Computed values

[DFT-r2SCAN] ZnNbF6 (P-1): elastic constant (C24) = 16.1 GPa, elastic constant (C25) = 3.5 GPa, elastic constant (C26) = 2.2 GPa, elastic constant (C34) = -1.3 GPa, elastic constant (C35) = -2.7 GPa, elastic constant (C36) = 0.5 GPa
[DFT-r2SCAN] CoNi5Pt6 (Cmmm): nearest neighbours (Co–Pt) = 2.62 Å, nearest neighbours (Ni–Pt) = 2.62 Å
[r²SCAN+rVV10] TiSbS3 (Pnma): electrons per atom (filled shells, Ti 3d) = 2.7, band centre from the Fermi level (filled shells, Ti 3d) = -2.88 eV, electrons per atom (filled shells, Sb 5s) = 1.8, band centre from the Fermi level (filled shells, Sb 5s) = -9.43 eV, electrons per atom (filled shells, Sb 5p) = 2.4, electrons per atom (filled shells, S 3p) = 4.6
[r²SCAN+rVV10] TlN2H6F (C2/c): electron effective mass = 0.93 electron masses
[r²SCAN+U] BaFeSn2F8 (P-1): distance to the next valence band of its spin = 0.73 eV, distance to the valence top of the other spin = 0.61 eV
[DFT-r2SCAN] Sc4PS3 (Cmmm): mean Bader charge (Sc) = 1.66 e, mean Bader charge (P) = -1.96 e, mean Bader charge (S) = -1.56 e
[DFT-HSE06] OsCl6 (P-31m): calculated gap of one spin = 1.25 eV
[DFT-HSE06] Sc2ZnF8 (C2/m): calculated band gap = 8.33 eV